Calculated properties

Compound	Space group	Method	Result
tetragonal TiCuGa2	P4/mmm, No. 123	DFT (r2SCAN)	density ρ 7.29 g/cc; cohesive energy per atom 3.85 eV/atom; DOS at EF 0.445 per eV per atom
orthorhombic BaPt5Si2	Immm, No. 71	DFT (r2SCAN)	bulk modulus B 135 GPa